Simulation summary

compound  space group  case  functional  remark  surface energy [J/m²]  experiment
La$_3$Ni$_4$Si$_2$ (010)  C2/m  8.0 Å thick film  LDA  doubtful: it includes the strain energy of another functional's geometry  1.63  -
NbRu$_6$Ti$_5$ (001)  Immm  6.5 Å thick film  r2SCAN+SOC  doubtful: it includes the strain energy of another functional's geometry  2.73  -
CuPd$_2$Pt (001)  Cmcm  5.7 Å thick film  PBEsol  -  1.96  -
Cr$_3$N$_2$ (0001)  R$\bar{3}$c  7.1 Å thick film  vdW-DF-C09  doubtful: it includes the strain energy of another functional's geometry  2.71  -
MoV (110)  Pm$\bar{3}$m  10.7 Å thick film  LDA  doubtful: it includes the strain energy of another functional's geometry  3.24  -
carborundum (SiC)  Amm2  (010) facet, 15.7 Å thick film  HISS  doubtful: it includes the strain energy of another functional's geometry  2.87  SiC (hexagonal, P63mc): mean surface energy = 3 J/m²
AlLa$_6$Te$_2$ (10$\bar{1}$0)  P$\bar{6}$2m  22.4 Å thick film  HISS  doubtful: it includes the strain energy of another functional's geometry  0.57  -
CoSi  P21/c  (100) surface, 7.6 Å film  MACE-MPA-0 (machine-learned potential)  -  2.04  -